Calculated properties

Compound & Case & Method & Total spin population on the C atoms [electrons] & Total spin population on the Cl atoms [electrons] & Total spin population on the Si atoms [electrons] \\
\hline
4H-silicon carbide & Cl-for-C substitution ($\mathrm{Cl_{C}}$), 4H polytype, charge 0, spin 1/2, on the hexagonal site of C, about Cs symmetry & HSE06 & 0.31 & 0.02 & 0.68 \\